According to r²SCAN+U, Co$_{2}$O$_{7}$Pd$_{2}$ [Fd$\bar{3}$m, no. 227] has a reflectivity at 450 nm of 39 %, a reflectivity at 550 nm of 26 %, a reflectivity at 633 nm of 23 % and a reflectivity at 650 nm of 24 %. According to r²SCAN+U, AlF$_{6}$V [R$\bar{3}$, no. 148] has a B/G ratio of 0.74, a longitudinal acoustic velocity of 5.49 km s⁻¹, a shear-wave speed c$_{s}$ of 3.81 km s⁻¹, a mean sound speed of 4.14 km s⁻¹, a Debye temperature (Θ$_{D}$) of 545 K and a lower limit of lattice thermal conductivity of 1.4 W/mK. At the HSE06 level, C$_{18}$H$_{18}$Cu$_{3}$N$_{18}$Na$_{2}$O$_{6}$ [P$\bar{1}$, no. 2] shows a maximum absolute site-projected moment within Cu spheres of 0.76 μ_B. According to r²SCAN, AsN$_{2}$Sr$_{2}$ [C2/m, no. 12] has a stiffness coefficient c$_{44}$ of 23.4 GPa, a stiffness coefficient c$_{55}$ of 39.6 GPa, a stiffness coefficient c$_{66}$ of 3.9 GPa, a stiffness coefficient c$_{15}$ of -25.1 GPa, a stiffness coefficient c$_{25}$ of 0.6 GPa and a stiffness coefficient c$_{35}$ of -7.3 GPa.